Computed values

When the mean line of the regular Se atoms inside the monolayer WSe2 in a stack of h-BN on monolayer WSe2 is calculated with HSE06 ΔSCF on HSE06+D3(BJ) geometries (remark: one small model of the interface), the difference of the Se 3d binding energy from that of gaseous H2Se (the solid's counted from the valence band maximum of monolayer WSe2, and the gas's from the vacuum level) is -8.40 eV. When an excess Li atom in non-crystalline Si3N4 (charge state q = +1, electron chemical potential at midgap, average over the cells' most stable sites) is calculated with r2SCAN+rVV10 on r2SCAN geometries (remark: not checked against measurements; a learned potential made the glass; the guest binds to a flaw of the glass in some cells; the glass settled further in some cells), the insertion energy relative to bulk Li is -1.51 eV and the solution energy (atomic Li reference) is -3.13 eV. When Cl in place of Sc at the Σ = 3 (112) symmetric tilt grain boundary (tilt axis [1-10]) in L1_2 Al3Sc (1 solute atom per 1.64 nm²) is calculated with RPBE (remark: not checked against measurements), the impurity segregation energy at the most favourable site with respect to a substitutional lattice site in bulk Al3Sc (negative = exothermic) is -1.53 eV. We ran HSE06 on Mn incorporated on the Al sublattice (MnAl) in α-Al2O3 (net charge: +1, number of unpaired electrons: 3) and found that its on-site force constant of Mn along the softest direction is 33.0 eV/Å², its Mn self-force constant in the principal direction of intermediate stiffness is 34.7 eV/Å² and its on-site IFC of Mn (stiffest axis) is 34.7 eV/Å².